Calculated properties

a-HfO2 (6.7 OH/nm²), reaction [C6H6N]* + ZrCl4 → Cl* + [C6H6N]ZrCl3 at a full inhibitor layer of aniline (bound by aniline + OH* → C6H6N* + H2O; 4.2 per nm²), less one molecule per cell,, A = 1.19 nm² per cell by r²SCAN+rVV10 (remark: not checked against measurements; in the adsorbed product the ligand only bridges to the surface; one patch of a glass that a learned potential made) -> ΔE_r for forming the adsorbed products from the non-interacting reactants -0.75 eV
methylated a-SiO2 representing SiOCH, with surface densities of 2.8 nm⁻² for Si-CH3 and 1.4 nm⁻² for OH, reaction O-H* + CCTBA → O-Co2(CO)6(C6H10·H)* (CCTBA = dicobalt hexacarbonyl tert-butylacetylene), A = 1.45 nm² per cell by ωB97M-V//r²SCAN+rVV10 (remark: not checked against measurements; its electronic state is in doubt; one patch of a glass that a learned potential made; the slab may have a lower form) -> ΔE_r for forming the adsorbed products from the non-interacting reactants 0.02 eV
bare TiN(100), reaction Ru(chd)(CO)3 → Ru(chd)(CO)2* + CO* (Ru(chd)(CO)3 = tricarbonyl(1,3-cyclohexadiene)ruthenium) at a full inhibitor layer of 3-hexyne (bound by hexyne → C6H9* + ½ H2; 2.8 per nm²), less one molecule per cell,, 1.78 nm² cell by rev-vdW-DF2//r²SCAN+rVV10 (remark: not checked against measurements) -> ΔE_r for forming the adsorbed products from the non-interacting reactants 0.17 eV
Ru(0001) (clean surface), reaction AlEt3 → AlEt2* + Et* (AlEt3 = triethylaluminium) at a full inhibitor layer of butanethiol (bound by BuSH → C4H9S* + ½ H2; 5.7 per nm²), less one molecule per cell,, A = 1.57 nm² per cell by rev-vdW-DF2//r²SCAN+rVV10 (remark: not checked against measurements) -> ΔE_r for forming the adsorbed products from the non-interacting reactants -0.31 eV